Crystal  Symmetry  Theory  Result
GeBr2  P21/c  r2SCAN+rVV10  energy above hull 0.0 meV/atom; cohesive energy 2.90 eV/atom; density 4.32 g/cm³
SnGa2Ag5  Immm  DFT-r2SCAN  resistivity times mean free path along worst axis 13.8 ×10⁻¹⁶ Ω m²
Pu2BiK3O9  Cm  DFT-r2SCAN  net moment 0.00 μB/atom
InNi9Zr2  P4/mmm  DFT-r2SCAN  energy of formation -0.30 eV/atom
ordered Hg0.25Cd0.75F2  Pm-3m  DFT-r2SCAN  field gradient Vzz (Hg) 0.00 ×10²¹ V/m²; field gradient Vzz (Cd) -0.84 ×10²¹ V/m²; field gradient's asymmetry (Cd) 0.00; field gradient Vzz (F) 0.58 ×10²¹ V/m²; field gradient's asymmetry (F) 0.00
LiKRb2Te2  Ibam  r2SCAN+rVV10  electron density of states mass 0.27 m_e; effective density of conduction states at 300 K 3.6e+18 per cm³; distance to the next conduction band 0.91 eV; hole mass 3.1 m_e; hole density of states mass 6.4 m_e; effective density of valence states at 300 K 4e+20 per cm³
Sc6ON2  C2/m  DFT-r2SCAN  energy of formation -1.64 eV/atom
C20H12CuN2O4  P21/c  r2SCAN+rVV10  electron density of states mass 15 m_e; effective density of conduction states at 300 K 1.5e+21 per cm³; distance to the next conduction band of its spin 0.18 eV; hole density of states mass 11 m_e; effective density of valence states at 300 K 9.8e+20 per cm³; distance to the next valence band of its spin 0.49 eV
EuBaH2Br2  P4mm  DFT-r2SCAN  electrons per atom (filled shells, Ba 5p) 5.9; band centre from the valence band top (filled shells, Ba 5p) -14.17 eV; electrons per atom (filled shells, Eu 5d) 1.2; electrons per atom (filled shells, Eu 4f) 7.0; band centre from the valence band top (filled shells, Eu 4f) -0.05 eV; electrons per atom (filled shells, H 1s) 1.4
Pt5Pd3  P4/mmm  DFT-r2SCAN  energy of formation -0.02 eV/atom
C10H13AgO2S2  P-1  r2SCAN+rVV10 shifted to the HSE06 gap  refractive index at long wavelengths 1.78; electronic permittivity 3.18; refractive index at 589 nm 1.82; birefringence at long wavelengths 0.247; birefringence at 589 nm 0.276; Abbe number 26
BaAgCmSe3  Cmcm  r2SCAN+rVV10  electrons per atom (filled shells, Ag 4d) 9.8; band centre from the valence band top (filled shells, Ag 4d) -3.92 eV; electrons per atom (filled shells, Ba 5p) 6.0; band centre from the valence band top (filled shells, Ba 5p) -12.82 eV; electrons per atom (filled shells, Cm 6d) 2.0; electrons per atom (filled shells, Cm 5f) 7.2
V2MnNa2Se6  C2/m  DFT-r2SCAN  net moment 0.64 μB/atom
SnRhEr  P-62m  DFT-r2SCAN  unscreened plasma energy of free electrons 3.41 eV; least unscreened plasma energy over polarisations 2.91 eV; lowest plasmon 15.30 eV; sunlight absorbed by an opaque piece 50 %; daylight through a 10 nm film 25 %; width of hyperbolic range 0.00 eV
Ca2SrF  Fd-3m  r2SCAN+rVV10  states at the Fermi level per eV per atom of its element (Sr 4d) 0.62; states at the Fermi level per eV per atom of its element (Ca 3d) 0.29; states at the Fermi level per eV per atom of its element (F 2p) 0.013
Ti4MnCo5  P4/mmm  DFT-r2SCAN  log moment slope with log volume 1.36; hydrostatic bulk modulus 161 GPa
SrYMg2  P4/mmm  DFT-r2SCAN  mean Bader basin volume (Sr) 23.3 Å³; mean Bader basin volume (Y) 27.0 Å³; mean Bader basin volume (Mg) 38.0 Å³
Bi4Ba10O3  I4/mmm  r2SCAN+rVV10  electrons per atom (filled shells, O 2p) 5.3; band centre from the Fermi level (filled shells, O 2p) -4.36 eV
HgCs2SBr6  I4/mmm  r2SCAN+rVV10  energy above hull 42 meV/atom; cohesive energy 2.42 eV/atom; density 4.73 g/cm³; formation energy with spin-orbit coupling -0.995 eV/atom
Cs2Be3S4  Ibam  DFT-r2SCAN  field gradient Vzz (Cs) -9.38 ×10²¹ V/m²; field gradient's asymmetry (Cs) 0.16; quadrupole coupling size (Cs) 0.778 MHz; highest NQR line (Cs) 0.166 MHz; field gradient Vzz (S) 3.35 ×10²¹ V/m²; field gradient's asymmetry (S) 0.81
IrAgF5  C2/c  r2SCAN shifted to the HSE06 gap  refractive index at long wavelengths 1.88; electronic permittivity 3.55; refractive index at 589 nm 2.57; birefringence at long wavelengths 0.166; birefringence at 589 nm 1.010; onset of direct absorption at 1 per μm 2.07 eV
Ir4MgLa2Sb3  P-4m2  DFT-r2SCAN  electrons per atom (filled shells, La 5d) 2.2; band centre from the Fermi level (filled shells, La 5d) -2.79 eV; electrons per atom (filled shells, La 4f) 0.2; band centre from the Fermi level (filled shells, La 4f) -1.92 eV; electrons per atom (filled shells, Ir 5d) 8.3; band centre from the Fermi level (filled shells, Ir 5d) -2.89 eV
AgPtPd3  C2/m  DFT-r2SCAN  volume 15.5 Å³/atom
U2Ce2O7  Fd-3m  r2SCAN+U  nearest neighbours (U–O) 2.25 Å; nearest neighbours (Ce–O) 2.41 Å
GaZn3Au2  Pmc21  DFT-r2SCAN  volume 16.4 Å³/atom
PrCaKCl6  P-31c  r2SCAN+rVV10  electron density of states mass 8.3 m_e; effective density of conduction states at 300 K 6e+20 per cm³; distance to the next conduction band 0.00 eV; hole mass 4.0 m_e; hole density of states mass 7.2 m_e; effective density of valence states at 300 K 4.9e+20 per cm³
Cr3SCl7  P3m1  r2SCAN+U+rVV10  electron mass (in the ab plane) 1.2 m_e; electron mass (along c) 9.9 m_e
Ta5Ga2Ge  I4/mcm  DFT-r2SCAN  interband ε2 (3 eV) 19; interband ε2 (5 eV) 11
CsRuBr6  F-43m  r2SCAN+rVV10 shifted to the HSE06 gap  refractive index at long wavelengths 2.52; electronic permittivity 6.33; refractive index at 589 nm 1.87; onset of direct absorption at 1 per μm 1.25 eV; computed onset above band gap 0.30 eV; onset of direct absorption at 10 per μm 1.48 eV
Co6Zr2C  Fm-3m  DFT-r2SCAN  absorption of a small sphere in water (400 to 700 nm) 8.0 μm²/μm³; absorption of a small sphere in water (700 to 1350 nm) 2.9 μm²/μm³
ErPd3S4  Pm-3n  DFT-r2SCAN  interband ε2 (3 eV) 9.8; interband ε2 (5 eV) 7.7
Na3NO4  Pbca  r2SCAN shifted to the HSE06 gap  refractive index at 589 nm (along a) 1.54; refractive index at 589 nm (along b) 1.55; refractive index at 589 nm (along c) 1.54